formula	system	method	remark	result
Si(100)-(2×1) with NH2-Si-Si-H dimers, all oriented the same way along the row	reaction N-H* + InMe3 → N-InMe2* + CH4 (first ligand exchange), surface cell area 1.18 nm²	HSE06-D3(BJ)//r2SCAN+rVV10	not checked against measurements	adsorption energy before reaction (negative if bound) -1.02 eV; E_rxn (separated products vs. separated reactants) -1.46 eV; reaction energy ΔE, separated reactants → adsorbed products (before desorption) -1.66 eV; desorption energy of the volatile product 0.20 eV
α-cristobalite SiO2(101) with 2.4 OSiMe3 and 2.4 OH per nm²	etch step (*O)Si(CH3)3 + COF2(g) → (*O)SiF(CH3)2 + CH3(COF)(g) (COF2 replacing CH3), 1.63 nm² cell	RPBE//r2SCAN+rVV10	not checked against measurements	adsorption energy before reaction (negative if bound) 0.33 eV; reaction energy at infinite separation of both reactants and products -2.03 eV; E_rxn at the best site found, isolated reactants to isolated products -2.46 eV; reaction energy before product desorption, relative to the separated reactants -1.89 eV
clean Si(001)-(2×1)	reaction H2O(g) → OH* + H* (dissociative adsorption; OH goes to the Si atom and H to the Ge atom) at neighbouring atoms of two dimers in one row (bare Si and bare Ge), surface cell area 2.36 nm²	r2SCAN+rVV10	not checked against measurements; the adsorbed state is at another site	adsorption energy before reaction (negative if bound) -0.95 eV
(10-10)-oriented β-Si3N4 covered by NH2 and NH species at respective areal densities of 4.5 and 4.5 per nm²	etch step (*N)3Si(NH2) + HF(g) → (*N)3SiF + NH3(g) (HF replacing NH2, with a neighbouring group of the surface as the proton's relay), 1.32 nm² supercell	r2SCAN+rVV10	not checked against measurements	reactant adsorption energy (negative if bound) -0.90 eV; energy of reaction for infinitely separated reactants and products -1.13 eV; energy of the adsorbed products relative to the separated reactants -1.52 eV; E_des of the gaseous product 0.38 eV